DFT results

DFT-PBEsol run on AuMg, (110)-oriented film, ≈9 Å thick, Au → Ag substitution at the outermost Au sites finished: WF = 4.05 eV
DFT-PBEsol run on ZnSnO3 in R32 finished: cell parameter a = 5.278 Å, c-axis lattice parameter = 14.22 Å
MACE-MPA-0 (machine-learned potential) run on ZrSiO in P4/nmm, neutral Zr vacancy, 24-atom simulation cell, with respect to the elemental phases finished: defect formation enthalpy ΔHf = 3.30 eV
DFT-PBEsol run on Si3C in Imm2 finished: N(E) within ~0.4 eV of EF = 0.157 states/eV per atom
rVV10 run on hexagonal close-packed Re(11-20) surface, slab thickness = 9.7 Å (remark: doubtful: it includes the strain energy of another functional's geometry) finished: surface energy per unit area = 3.43 J/m^2
MACE-MPA-0+D3(BJ) (machine-learned potential) run on Sn4S5Se3 in P3m1 finished: arithmetic mean of the Voigt and Reuss shear moduli = 21.48 GPa, E_VRH = 53.30 GPa, elastic stiffness constant C11 = 118.2 GPa, elastic stiffness constant C12 = 40.36 GPa, elastic stiffness constant C13 = 8.96 GPa, elastic stiffness constant C33 = 31.02 GPa
DFT (LDA) run on Zr4H7O in P-43m, neutral Zr self-interstitial, 24-atom host supercell finished: N(E) within ~0.4 eV of EF = 0.253 states/eV per atom
DFT-PBE run on Ge finished: K0 = 59 GPa [measured: bulk modulus = 77 GPa (experimental reference value)]